Computed values

Ga replacing Al near the interface of an amorphous Al$_{2}$O$_{3}$ layer on amorphous InGa$_{3}$Zn$_{2}$O$_{8}$, 5.1 Å into the amorphous Al2O3 from interface 1, at a site bonded to 6 O by HISS (remark: one site in one model; the same calculation in HSE06 missed its lab check) → +1/0 CTL referenced to the VBM of amorphous InGa$_{3}$Zn$_{2}$O$_{8}$ 1.49 eV